DFT results

HSE06 gives the (11-20) surface of BaLa2Pt in R-3m (4.2 Å film) a work function φ of 2.60 eV.
vdW-DF3-opt2 gives a film with its surfaces parallel to the (100) planes of Ba1 Ge2 Mg2 (about 9 Å thick, with Cd for the outermost Mg) a work function φ of 3.60 eV.
HSE06 predicts that a film with its surfaces parallel to the (10-10) planes of Pd3 Ta1 (about 14 Å thick ({10-10} on the underlying hexagonal axes), with Au for the outermost Pd) has a work function φ of 4.74 eV.
r2SCAN gives the (100) facet of tetragonal Ba1 P2 Rh1 Ti1 in I-4m2 (7.9 Å film) a work function φ of 3.55 eV.